(110) cubic Hg2Ta2O7 surface in #227
functional: r2SCAN
remark: may be polar
E_surf: 1.3 J/m^2

YHfRe3Os in P63mc, (10-13) surface
functional: r2SCAN
E_surf: 2.7 J/m^2

(11-1) monoclinic Nb3Si5As surface in #5
functional: r2SCAN+rVV10
E_surf: 2.0 J/m^2

(100) cubic RaBaGaTaO6 surface in #216
functional: r2SCAN
E_surf: 1.2 J/m^2

K3Er2IrS6 in C2/m, (131) surface
functional: r2SCAN
E_surf: 0.5 J/m^2

(110) MoSi2-type Au2Al surface
functional: r2SCAN
E_surf: 0.8 J/m^2

(201) orthorhombic ZrNiGe surface in #62, NM calculation
functional: r2SCAN+rVV10
E_surf: 2.4 J/m^2

(112) tetragonal Zn4Sb2Te3 surface in #115
functional: r2SCAN+rVV10
E_surf: 0.5 J/m^2

Sc4Si3 in I-43d, (211) surface
functional: r2SCAN
E_surf: 1.6 J/m^2

(110) inverse spinel MgAl2O4 surface in #91
functional: r2SCAN
remark: may be polar
E_surf: 2.8 J/m^2
measured: MgAl2O4 (spinel, Fd-3m): mean surface energy = 1.8 J/m² (surface enthalpy, derived indirectly, oxide melt solution calorimetry)

(101) orthorhombic InBr surface in #63
functional: r2SCAN+rVV10
E_surf: 0.2 J/m^2

(10-11) rhombohedral Al14Sb17 surface in #160
functional: r2SCAN+rVV10
E_surf: 0.8 J/m^2

1T-TiSe2 in P-3m1, (0001) surface
functional: r2SCAN+D4
E_surf: 0.1 J/m^2

ErLuNi in Pnma, (001) surface, no spin
functional: r2SCAN
E_surf: 1.2 J/m^2

(10-1) monoclinic Ba10Au3I17 surface in #11
functional: r2SCAN+rVV10
E_surf: 0.3 J/m^2

(101) orthorhombic Pt3Ga2GeSi3 surface in #59
functional: r2SCAN
E_surf: 1.0 J/m^2

(010) monoclinic SrNdScGeO6 surface in #7
functional: r2SCAN
E_surf: 1.3 J/m^2

(10-11) rhombohedral Li3Mg2Ni2 surface in #166, NM calculation
functional: r2SCAN
E_surf: 0.7 J/m^2

(110) cubic HoPd2Sn surface in #225
functional: r2SCAN
E_surf: 1.1 J/m^2

(02-21) rhombohedral Al3V3O8 surface in #160
functional: r2SCAN
remark: may be polar
E_surf: 1.8 J/m^2

(116) tetragonal SmFe2Si2 surface in #139, NM calculation
functional: PBEsol
E_surf: 2.1 J/m^2

(10-1) monoclinic Cs2PbS3 surface in #12
functional: r2SCAN
E_surf: 0.2 J/m^2

MnPtB in Cmcm, (101) surface
functional: r2SCAN
E_surf: 1.7 J/m^2

(110) tetragonal BiHf7Si7BO32 surface in #111
functional: r2SCAN+rVV10
E_surf: 1.3 J/m^2

(10-1) monoclinic GaAlO3 surface in #13
functional: r2SCAN
E_surf: 1.5 J/m^2

(11-21) hexagonal ZnBe2S3 surface in #169
functional: r2SCAN
E_surf: 0.7 J/m^2

(012) orthorhombic LaBi2Cu3O3Se3 surface in #59
functional: r2SCAN
E_surf: 0.5 J/m^2

(213) tetragonal NdGaCl4 surface in #141
functional: r2SCAN+rVV10
remark: perhaps lowered by a distortion
E_surf: 0.2 J/m^2

(10-14) rhombohedral Pd2CuAg surface in #166
functional: r2SCAN+rVV10
E_surf: 1.6 J/m^2

(10-17) rhombohedral EuB2O4 surface in #148
functional: r2SCAN
E_surf: 0.5 J/m^2

Ti3TaO3N in P4mm, (001) surface
functional: r2SCAN
E_surf: 0.9 J/m^2

CsLa2RuTe2 in P-3m1, (11-22) surface
functional: r2SCAN
remark: perhaps lowered by a distortion
E_surf: 0.1 J/m^2